Formula	System	Functional	Ionization potential [eV]
ZrTeS4	neutral Te-on-Zr antisite in a sheet, 36-atom cell	GGA-PBEsol	6.08